1. O solute at the fcc Cu Σ7 (321)[-111] STGB, solute coverage 1.05 atoms/nm²: DFT (r2SCAN) (remark: this method missed its lab check) lowest segregation energy E_seg,min with respect to the most stable solute site in bulk Cu (negative if bound) -0.91 eV